r2SCAN meta-GGA gives SrRuTeO₆ (P312) a net magnetic moment μ of 0.00 Bohr magnetons per atom.
r²SCAN+rVV10 gives K₂SmPuTe₄ (P2/m) (remark: 4f levels left out) a calculated bandgap of 0.79 eV.
r2SCAN meta-GGA gives NiIr₅Ga₄ (P4/mmm) a ρ × λ (worst axis) of 39.3 ×10⁻¹⁶ Ω m² and a charge-current spin polarization P_j of 25 %.
r2SCAN meta-GGA gives Sc2MoAl3 (R-3m) a number of 3d electrons per scandium atom in filled states of 1.7, a barycentre of the filled part of the Sc 3d band referenced to the Fermi energy of -1.49 eV, a number of 4d electrons per molybdenum atom in filled states of 5.6, a barycentre of the filled part of the Mo 4d band referenced to the Fermi energy of -1.72 eV, a number of 3p electrons per aluminum atom in filled states of 2.4 and a barycentre of the filled part of the Al 3p band referenced to the Fermi energy of -3.00 eV.
r2SCAN meta-GGA gives NiPdCu (I4mm) a magnitude of C_Q(Pd) of 30.4 MHz, a highest pure quadrupole resonance frequency of palladium of 9.10 MHz, a V_zz(Cu) of 0.27 ×10²¹ V/m², an asymmetry parameter η of the Cu EFG tensor of 0.08, a magnitude of C_Q(Cu) of 1.45 MHz and a highest pure quadrupole resonance frequency of copper of 0.727 MHz.
r2SCAN meta-GGA predicts that ScAgZn₄ (P6/mmm) has a plasma frequency of 5.05 eV, an rms Fermi velocity ⟨v_F²⟩^(1/2) of 6.03 ×10⁵ m/s, a resistivity–mean free path product (ρλ) of 14.0 ×10⁻¹⁶ Ω m², a lowest plasma frequency ω_p of 4.73 eV, an ω_p,max of 5.63 eV and a ρ_0λ along the best axis of 12.4 ×10⁻¹⁶ Ω m².
r2SCAN meta-GGA gives CaMg₂ (I4/mmm) a Ca 3d PDOS at E_F (states/eV/Ca atom) of 0.61.
r2SCAN meta-GGA gives Cs₂TlBiO₄ (I4̄) a volume of 23.6 Å³/atom.
r2SCAN meta-GGA predicts that SrAuIn₄ (Pmma) has a DOS(E_F) of 0.42 per eV per atom.
r2SCAN meta-GGA gives SrCoPdGe2 (I-4m2) a ρ × λ (worst axis) of 25.6 ×10⁻¹⁶ Ω m².
r2SCAN meta-GGA predicts that BaCu₂Al₅ (Immm) has an incompressibility of 76 GPa.
r²SCAN+rVV10 gives Cs₃KCdCl₆ (R3̄c) a mean Bader effective charge Q_B of Cs of 0.86 e, a mean Bader effective charge Q_B of K of 0.85 e, a mean Bader effective charge Q_B of Cd of 1.20 e and a mean Bader effective charge Q_B of Cl of -0.77 e.
r2SCAN meta-GGA gives Ca₂Pd₃In (R3̄m) a reflectance at a wavelength of 450 nm of 54 %, a reflectance at a wavelength of 550 nm of 56 %, a reflectance at a wavelength of 633 nm of 70 % and a reflectance at a wavelength of 650 nm of 70 %.
r2SCAN meta-GGA predicts that LaMgFe₄ (F4̄3m) has a calculated bandgap of 0.00 eV.
r2SCAN meta-GGA predicts that CuAmOSe (P4/nmm) has a Re ε_r at 633 nm wavelength of 7.0 and an optical dielectric constant (imaginary part, 633 nm) of 1.0.
HSE06 hybrid DFT predicts that CuC₄ONH₇Cl (C2/m) has a calculated bandgap of 4.14 eV.